compound & space group & system & method & remark & result \\
\hline
GaF$_3$(01$\bar{1}$2) at its fivefold site & - & ligand transfer F* + BBr3 → Br* + BFBr2, which hands Br to a top Ga atom (originally bonded to 5 F), cell area 2.01 nm² & HSE06-D3(BJ)//r²SCAN+rVV10 & not checked against measurements & energy of the most strongly bound state found (relative to the separated reactants) -2.33 eV; reaction energy (from the most strongly bound state found to the separated products) 1.27 eV \\
the reaction CH3OH* → CH3O* + H* on Ir(211) precovered with 1.6 acac per nm² & - & 1.82 nm² cell, acac: acetylacetonate & RPBE//rev-vdW-DF2 & the layer has a lower arrangement that the search missed; the barrier may be too high, as the path starts above the reactants' lowest state; the search may have missed a lower arrangement of the layer; any barrier to entering the layer is left out & energy of the transition state relative to the gas-phase reactant 0.34 eV \\
2L ZnCl$_2$ (CdI$_2$-type) in antiparallel AbC AcB stacking & - & sites labeled bottom to top, uppercase for anions and lowercase for cations & DFT-LDA & not checked against measurements & valence band maximum relative to the vacuum above -7.782 eV; conduction band minimum relative to the vacuum above -3.332 eV \\
amorphous HfO2 with 6.7 F per nm² & - & surface Hf atom (bonded to 5 F and O, and to Cl of the adsorbate; 1.8 Å below the adsorbate-free surface's top heavy atom) beside intact adsorbed ZrCl4, coverage 0.84 per nm² & PBEsol ΔSCF on r²SCAN+rVV10 geometries & its lab check passed, but had no case like this; one small patch, and a learned potential made the glass; the surface is metastable, as it has a lower form; a bond of the surface opens; less sure for a transition metal in a compound & core-level Hf 4f7/2 binding-energy shift (relative to the substrate's own line) 1.10 eV \\
zinc-blende GaAs & F-43m & Ni on Ga's site, neutral, 3 unpaired electrons, 1e20 defects/cm³ & r²SCAN + T-matrix and Boltzmann transport & this method missed its lab check; leaves out scattering by the defect's spin or reorientation & reduction of the lattice thermal conductivity at 300 K 15 %; added thermal resistivity at 300 K 4.2 m K/kW \\
zirconium nitride (ZrN) & Fm$\bar{3}$m, no. 225 & oxygen in an interstitial position (O$_{i}$), in 1 bar H$_2$O + 1 bar H$_2$, provided no compound precipitates & r²SCAN+rVV10 on rescaled r²SCAN geometries & not checked against measurements & log10 of the solubility in O atoms per host atom (100 °C) -21.8; log10 of the solubility in O atoms per host atom (400 °C) -13.2; log10 of the solubility in O atoms per host atom (800 °C) -9.1 \\
amorphous In-Ga oxide (In:Ga = 1:2) & - & H atom (neighbours Ga at 1.72 Å (which has 4 O), In at 2.01 Å (5 O); nearest O at 2.52 and 2.53 Å) at an O vacancy holding one H (charge +1; as H on metal; the missing O was bonded to 1 In and 2 Ga; nearest metals Ga at 1.9 Å, In at 2.3 Å, Ga at 2.5 Å, Ga at 2.8 Å and Ga at 3.5 Å) & r2SCAN meta-GGA & such values missed their lab check, which had only other elements; a learned potential made the glass & quadrupole coupling C_Q of ²H 0.053 MHz; field-gradient asymmetry η 0.23 \\
monolayer HfOBr$_2$ (NbOI$_2$ type) & - & PE phase, fixed FE cell & r²SCAN+rVV10 & not checked against measurements; it has no polar well & energy relative to the polar form 0.0 meV per 8-atom cell \\
P/Pd(100) (single adatom) & - & - & DFT (PBEsol) & - & distance to the nearest Pd atom (at its lowest site) 2.19 Å; height above the clean surface's outermost atom (at its lowest site) 0.67 Å; Bader charge (at its lowest site) 0.39 e; magnitude of its Hirshfeld spin moment (at its lowest site) 0.00 μB \\
IrSi(011) slab with one Nb atom substituted at the Ir site 0.6 Å below its Si-terminated surface & - & b < a < c setting & RPBE on rescaled rev-vdW-DF2 geometries & the same calculation in rev-vdW-DF2 missed its lab check on pure metals & substitution energy (Nb taken from solid Nb, Ir returned to solid Ir) 1.15 eV; segregation energy (from the like site 3.5 Å deep, negative if this site is favored) 0.42 eV \\
sublimation 1/2 Zr2(C12H22N2Si2)2(NMe2)4(s) → ZrC16H34N4Si2(g) & - & 2 formula units per primitive cell of the C2/c molecular crystal & r²SCAN-D4//rev-vdW-DF2 & the same calculation in rev-vdW-DF2 missed its lab check on differences between like compounds & static sublimation energy (no vibrations) 161.2 kJ/mol; sublimation enthalpy at 298 K (estimated as the static energy minus 2RT) 156.2 kJ/mol \\
CuAl2 & I4/mcm & Sc on Al's site, rich limits set by the pure elements or spontaneous vacancies, ignoring other compounds & r2SCAN meta-GGA & not checked against measurements & solution energy (Cu-rich, Sc from bulk Sc) -1.08 eV; solution energy (Al-rich, Sc from bulk Sc) -0.84 eV \\
SF$_6$/hexagonal La$_2$O$_3$(0001) (clean) & - & coverage 0.83 per nm², reacted: split into SF4 (on La) and 2 × F (on La), 2 S-F bonds opened & RPBE-D3//r²SCAN+rVV10 & not checked against measurements; other products may be lower & reactive adsorption energy from the gas (negative if exothermic) -1.54 eV \\
sphalerite-type AlN with Mg and Ge occupying 25% and 25% of the cation sublattice, respectively & - & no applied stress, one SQS realization with cell contents Al$_{24}$Mg$_{12}$Ge$_{12}$N$_{48}$ & DFT-LDA & not checked against measurements & energy relative to the wurtzite phase 38.2 meV per formula unit \\
reaction Mo(N(CH3)2)4(g) + 32/13 BH3(g) → Mo(s) + 32/13 BH2N(CH3)2(g) + 8/13 HN(CH3)2(g) + 6/13 N2(g) + 24/13 CH4(g) & - & - & CCSD(T) with measured sublimation enthalpies & - & reaction enthalpy at 298 K -7.38 eV \\
alpha-quartz SiO2 & P3221 & Al on Si's site next to interstitial K, charge +1, spin 1/2, about C1 symmetry & r²SCAN on HSE06 geometries & HSE06, which gave the structure, may spread the hole too far & net spin on all the Al atoms -0.01 electrons; net spin on all the K atoms 0.00 electrons; net spin on all the O atoms 1.02 electrons; net spin on all the Si atoms -0.01 electrons \\
cleavage of the Sn-N bond by aqueous F⁻ in the Sn(OH)$_3$-NHSn(OH)$_3$ cluster model of an oxidized Sn nitride surface & - & 3 extra explicit H2O, [etchant] = 1 M, incoming ligand coordinates to the metal first & PBE0-D3(BJ)/SMD//B3LYP-D4 & this method missed its lab check; includes the metal's uptake of water; the metal may hold too few waters; forms with a further bridge, which can be much lower, were left out & Gibbs energy of the first transition state relative to the separated reactants (Sn-F forms and H transfer, 25 °C) -56.3 kJ/mol \\
HfZrO4 & Pc & Al on Hf's site next to La on Hf's site, polar orthorhombic phase, Hf and Zr in alternate (001) planes, charge -1, spin 1/2, about C1 symmetry, nucleus: La with 8 O at 2.21 to 2.95 Å, part of the defect, 2.6 Å from the atom with the most spin & r²SCAN on HSE06 geometries & this charge is never the stable one & net spin on the atom (in its Voronoi cell) 0.009 electrons \\
reaction Hf(MeCp)(NH2)* → Hf(NH2)* + (MeCp)* on Hf/N-terminated HfN(100) & - & - & harmonic transition-state theory on rev-vdW-DF2 & this method missed its lab check on barriers & log10 of the forward rate constant in s⁻¹ (200 °C) -7.1; log10 of the forward rate constant in s⁻¹ (300 °C) -3.6; log10 of the forward rate constant in s⁻¹ (400 °C) -1.1; log10 of the backward rate constant in s⁻¹ (300 °C, per site at unit coverages) 7.6 \\
SiHCl* → SiCl* + H* on Rh(100) & - & - & rev-vdW-DF2 & not checked against measurements & reaction energy (each species adsorbed separately) -1.23 eV \\
aluminum nitride (AlN) & F$\bar{4}$3m, no. 216 & (111)[$\bar{1}$$\bar{1}$2] shear loading, all other σ$_{ij}$ = 0 & r2SCAN meta-GGA & - & distance between the Al-N neighbours that the load stretches most (at 17.5% shear strain) 1.915 Å \\
cleavage of chlorine from surface-bound Al(CH$_3$)$_3$Cl, with Al(CH$_3$)$_3$ and Cl both staying adsorbed, on NiAl(100) terminated by aluminum & - & - & harmonic transition-state theory on optB88-vdW//rev-vdW-DF2 & the same calculation in rev-vdW-DF2 missed its lab check on barriers & log10 of the backward rate constant in s⁻¹ (300 °C, per site at unit coverages) 9.9 \\
short-circuited TiN(111)/Hf$_{0.5}$Zr$_{0.5}$O$_2$(001)/TiN(111) capacitor with a polar Pca2_1 film and Ti-terminated electrodes & - & 8 cation planes thick, ordered alloy, rock-salt TiN strained to fit the film, abrupt single-domain model, polarization counted from cubic fluorite, with La in place of all the outermost cations and 1/2 O removed for each outermost cation at its top interface, polarized away from the top interface, at the interface that the polarization points toward & r²SCAN+rVV10 & not checked against measurements; the film became distorted at an interface; the film reconstructed here & distance from the film's outermost cations to the electrode's first plane 2.65 Å; buckling of the electrode's first plane 0.17 Å; Bader charge of the nearer half of the electrode 5.89 e/nm²; mean Bader charge of the film's outermost O -1.41 e; greatest height of the film's O beyond its outermost cations 1.55 Å \\
gaseous ethylmethylamine (HNEtMe) & - & N atom (bonded to H and 2 C), free molecule & CCSD(T) with a fixed core hole on r²SCAN+rVV10 geometries & - & core-level N 1s binding-energy shift (relative to N bonded to 3 H in gaseous NH3) -0.84 eV \\
amorphous InGaZnO_x (In/Ga/Zn molar ratio 3/2/1) & - & In atom (bonded to 5 O; to 6 O without the defect; 3.96 Å from the defect) at an O vacancy (charge 0; the missing O was bonded to 4 In; nearest metals In at 1.7 Å, In at 2.1 Å, In at 2.1 Å, In at 2.3 Å and Ga at 3.3 Å) & HSE06 on r²SCAN geometries & such values missed their lab check, which had only other elements; a learned potential made the glass & quadrupole coupling C_Q of ¹¹⁵In 261 MHz \\
In-Ga-O in the amorphous phase (In:Ga at. ratio 1:1) & - & Ga atom (bonded to 5 O; 3.80 Å from the defect) at an O vacancy (charge +2; the missing O was bonded to 1 In and 2 Ga; nearest metals Ga at 1.8 Å, Ga at 2.3 Å, In at 2.5 Å, In at 3.1 Å and In at 3.4 Å) & LAK on r²SCAN geometries & such values missed their lab check; a learned potential made the glass & quadrupole coupling C_Q of ⁷¹Ga 13.0 MHz \\
amorphous In-Ga-Zn oxide (In:Ga:Zn = 1:4:1) & - & Ga atom (neighbours O at 1.80, 1.83 and 1.93 Å; H at 1.62 Å; nearest metal Ga at 3.08 Å; 1.62 Å from the defect) at an O vacancy holding one H (charge +1; as H on metal; the missing O was bonded to 1 In, 2 Ga and 1 Zn; nearest metals Ga at 1.8 Å, Zn at 2.1 Å, Ga at 2.3 Å, In at 2.4 Å and Ga at 3.5 Å) & r2SCAN meta-GGA & not checked against measurements; a learned potential made the glass; without the cell's charged background, about 0.2 eV higher per unit of positive charge; with the core hole its sign may differ & initial-state Ga 1s binding-energy shift (relative to its element's mean in the defect-free film) 0.45 eV; initial-state Ga 1s binding-energy shift (relative to the same atom without the defect) 0.46 eV \\
gallium antimonide (GaSb) & F$\bar{4}$3m, no. 216 & (111)[11$\bar{2}$] shear test under a steady hydrostatic tensile preload of 2 GPa, otherwise free to deform, stress and strain zeroed after preloading & r2SCAN meta-GGA & - & strain enthalpy (at 1.4% shear strain) 0.5 meV/atom; strain enthalpy (at 3.5% shear strain) 3.1 meV/atom; strain enthalpy (at 7% shear strain) 11.9 meV/atom; strain enthalpy (at 10.5% shear strain) 25.9 meV/atom; strain enthalpy (at 14% shear strain) 44.3 meV/atom; strain enthalpy (at 17.5% shear strain) 66.4 meV/atom \\
Si dangling bond (backed by three C) with added OH near the interface of SiO2 on the polar faces of 4H-SiC (model 3) & - & interface 1 (SiO$_2$ on the silicon face, (0001), of 4H-SiC), 0.7 Å into the 4H-SiC & HISS & one site in one model; the site was built around H, so may be tight; a lower structure may be missing; its depth differs with its charge; not checked against measurements & passivation reaction energy (negative if exothermic) exchanging atoms with O2 molecules and H2 molecules (Fermi level at mid-gap of 4H-SiC) -5.30 eV; passivation reaction energy (negative if exothermic) from H2O, releasing 1/2 H2 (Fermi level at mid-gap of 4H-SiC) -2.55 eV \\
Cu2O & Pn-3m & Cl on O's site, net spin 1 μB at charge 0 and 0 μB at charge -1, in a metastable form at charge 0 & HISS & it has rearranged away from the named sites; one charge is never the lowest (negative U); one vibration describes it poorly; such values missed their lab check & Huang Rhys factor (charge 0, from the geometry of charge -1) 41; effective phonon energy (charge 0, along the 0/-1 configuration coordinate) 9 meV; Huang Rhys factor (charge -1, from the geometry of charge 0) 39; effective phonon energy (charge -1, along the 0/-1 configuration coordinate) 7 meV; emission width at 0 K (electron capture at charge 0) 0.14 eV; emission width at 0 K (hole capture at charge -1) 0.14 eV \\
BAs (F-43m) with Ge on 1.56% of the B sites (5.7×10²⁰ cm⁻³) & - & periodic array of neutral dopants, at the undoped r2SCAN lattice, no spin-orbit coupling & LAK on r²SCAN geometries & the same calculation in HSE06 missed its lab check & Fermi level above the valence band edge 1.824 eV; optical effective mass of the electrons 0.339 m_e; unscreened plasma energy 1.52 eV \\
CrO$_2$Cl$_2$ + SiH$_3$ → CrO$_2$Cl + SiH$_3$Cl TS (abstraction, gas phase) & - & S = 1/2 pathway & ωB97X-D3(BJ) & - & magnitude of the imaginary frequency 924 cm-1; total Hirshfeld charge on the first reactant's atoms -0.02 e; net spin population on the first reactant's atoms 0.16 \\